PET-OMAD-S (machine-learned potential) run on AgInSnSe4 in Imma finished: formation energy = -0.35 eV per atom
MS-B86bl run on (0001) Ca3Mg4Y2 surface in #164, 10.2 Å thick film finished: work function = 2.50 eV
PBEsol run on FeCo4PtNi6 in #71 finished: net magnetic moment = 1.16 μB per atom
BEEF-vdW run on L12-ordered Fe3Pt, Ni dopant on a Fe site, 1 out of 24 finished: density of states within about 0.4 eV of the Fermi level = 1.055 states/eV per atom, spin polarisation near the Fermi level = -44.94 %, largest spin moment on one atom = 2.682 μB
PBEsol run on (0 0 1) Ba2CuP2O8 surface in #12, 13.2 Å thick film (remark: not the ground state) finished: surface energy = 0.33 J/m²
GAM run on FrMnSb in #129 finished: theoretical widest gap near the Fermi level = 0.621 eV, theoretical gap between filled and empty levels = 0.621 eV
PET-OMat-S (machine-learned potential) run on (11-20) CoNi surface in #187, 6.1 Å thick film finished: surface energy = 2.51 J/m²
HSE06 run on (1 0 0) CaRu4Ge6 surface in #121, 9.7 Å thick film finished: work function = 4.19 eV